Computed values

[PBEsol] Ga2Zn2Au7 (Imm2, #44): lowest optical phonon at the zone centre (negative if imaginary) = 21.83 cm⁻¹
[MACE-MPA-0 (machine-learned potential)] NbScO4 (C2/m, #12): lowest optical phonon at the zone centre (negative if imaginary) = 82.36 cm⁻¹
[PET-MAD-S 1.6 (machine-learned potential)] CsRbBi2S4 (C2): lowest optical phonon at the zone centre (negative if imaginary) = 27.56 cm⁻¹
[PBEsol] GaY3Se2 (Immm, #71): lowest optical phonon at the zone centre (negative if imaginary) = 87.96 cm⁻¹